## hexagonal CsNiBr₃ (cesium nickel bromide) (P6₃/mmc, #194), (101̄0)-oriented surface, Cs-terminated, with Br beneath
r2SCAN+U+rVV10 results
surface energy: 0.21 J/m²

## double perovskite TaNdSr₂O₆, magnesium atom occupying a neodymium lattice site (Mg_Nd)
r2SCAN with HSE06 band edges results
unpaired electrons outside 4f shells (charge +1): 0.00
unpaired electrons outside 4f shells (charge 0): 1
unpaired electrons outside 4f shells (charge -1): 0.00